First-principles data

PW91 gives a (0001)-cut slab of silicon nitride (about 7 Å thick, with antimony in place of the outermost nitrogen) an electron affinity χ of 3.79 eV.
rVV10 gives a two-dimensional structure of Bi3SbSeTe5 in Cm (2-layer) (remark: doubtful) an electron affinity χ of 4.94 eV.
GGA-PBE predicts that the (110) surface of Na2BrF in P4/mmm (5.6 Å film) has an electron affinity χ of 2.18 eV.
GGA-PBE predicts that the (101) surface of β-Cu2HgI4 in I-42m (11.1 Å film) has an electron affinity χ of 4.32 eV.